DFT results

| Compound | Space group | System | Functional | Remark | Result |
|---|---|---|---|---|---|
| O1 Sc3(10-10) slab | R-3c, #167 | 8.1 Å slab | SG4 | doubtful: it includes the strain energy of another functional's geometry | surface formation energy 1.4 J/m² |
| Mo4 Ta3(101) slab | I4/mmm, #139 | 9.5 Å slab | TASK | - | N(E) within ~0.2 eV of EF 0.889 states/eV per atom |
| Cd2 S1 Se2 Zn1 | P3m1, #156 | - | DFT-HSE06 | - | length of lattice vector a 4.172 Å; c 10.27 Å; density ρ 5.149 g/cm³; mean NN distance 2.500 Å; smallest interatomic separation 2.342 Å |
| N2 Ru1 | Pnnm, #58 | - | OFR2 | - | volume 9 Å³ per atom |
| BaPt4In6 | I-42m | (100) surface, 10.6 Å film | DFT-r2SCAN | - | surface formation energy 1.3 J/m² |
| Ga1 La3 Mn1 S7 | P6_3, #173 | As atom occupying a S lattice site (site 1 of 3), substitution level 1/14 | DFT-r2SCAN | not the ground state | total spin magnetic moment of the cell 9 μ_B; maximum site-projected spin moment 4.266 μ_B |
| Au3 Rh2 Y3 | P-62m, #189 | - | DFT-HSE06 | - | N(E) within ~0.2 eV of EF 0.375 states/eV per atom |
| Co3 Ru2(110) slab | Immm, #71 | 8.4 Å slab | DFT-r2SCAN | - | work function 5.0 eV |